formula  space group  theory  average distance d<sub>avg</sub> from Sb to the 8 nearest atoms [Å]
Cu<sub>2</sub>BiSbS<sub>2</sub>F<sub>4</sub>  Amm2  HSE06 hybrid DFT  2.511
SbNbO4  C2/c  HSE06 hybrid DFT  2.493